Calculated properties

Within rev-vdW-DF2 on r2SCAN+rVV10 geometries, one NO molecule in normal-density SiO2 continuous random network generated by bond switching (remark: not checked against measurements; the glass is a bond-switching model; the search can miss sites where the gas takes an electron or reacts) is found to have an E(host + gas) − E(host) − E(free gas) at the most stable site (median of 5 cells) of -0.30 eV.